First-principles data

1. diiron silicide (P$\bar{3}$m1, trigonal): r2SCAN shear modulus 149 GPa, Young's modulus 370 GPa
2. TiVO3 (R3c): r2SCAN shear modulus 87 GPa, Young's modulus 231 GPa
3. ZnCa$_{3}$O$_{4}$ (P6$_{3}$mc, hexagonal): r2SCAN shear modulus 30 GPa, Young's modulus 82 GPa
4. Cd$_{3}$O$_{5}$H$_{4}$ (P$\bar{3}$m1, trigonal): r²SCAN+D4 shear modulus 21 GPa, Young's modulus 57 GPa
5. InRhSc$_{2}$ (P4/mmm, tetragonal): r²SCAN+rVV10 shear modulus 39 GPa, Young's modulus 102 GPa
6. zircon-type scandium(III) phosphate: r²SCAN+rVV10 shear modulus 91 GPa, Young's modulus 233 GPa
7. Nb2BN (Cmcm): PBEsol shear modulus 191 GPa, Young's modulus 474 GPa
8. Sc2Mg3Ag3 (P4/mmm): r2SCAN shear modulus 31 GPa, Young's modulus 80 GPa